First-principles data

Task: estimate the r2SCAN result for BaPb3S3Se (I4/mmm, tetragonal) (remark: doubtful: the cell and its end members may not have kept one structure).
Answer: energy of mixing from BaPb3S4 and BaPb3Se4 in the P4/mmm structure 1.295 meV/atom

Task: estimate the r2SCAN result for Ba2Pb6Se5S3 (I4/mmm) (remark: doubtful: the cell and its end members may not have kept one structure).
Answer: energy of mixing from BaPb3S4 and BaPb3Se4 in the P4/mmm structure 10.80 meV/atom